{"compound": "non-crystalline InGaZnO4 formed by cooling at 270 kelvin per picosecond", "system": "O atom (bonded to 1 In, 1 Ga and 2 Zn; 2.82 Å from the defect) at interstitial H (charge -1; as H on metal; nearest metals Zn at 1.7 Å, Zn at 1.7 Å, Zn at 2.4 Å, Zn at 2.5 Å and Zn at 3.0 Å)", "method": "r2SCAN meta-GGA", "remark": "not checked against measurements; a learned potential made the glass; usually not the lowest form at this charge; without the cell's charged background, about 0.2 eV higher per unit of positive charge; with the core hole its sign may differ", "initial-state O 1s core-level binding energy shift relative to the O average in the defect-free film [eV]": -0.50, "initial-state ΔBE(O 1s) vs. the same atom without the defect [eV]": -0.53}